Simulation summary

formula  system  method  remark  transition-state energy (relative to the separated reactants) [eV]  activation barrier (from the adsorbed state) [eV]
amorphous SiO₂ surface with an OH density of 4.1 nm⁻²  reaction O-[C3H9Si]* + Si2Cl6 → O-Si(SiCl3)Cl2* + [C3H9Si]Cl at a full inhibitor layer of (dimethylamino)trimethylsilane (bound by SiMe3(NMe2) + H* → SiC3H9* + C2H7N; 2.8 per nm²), A = 1.45 nm² per cell  rev-vdW-DF2//r2SCAN+rVV10  not checked against measurements; an unconfirmed saddle; one patch of a glass that a learned potential made; the slab has a lower form  1.70  2.16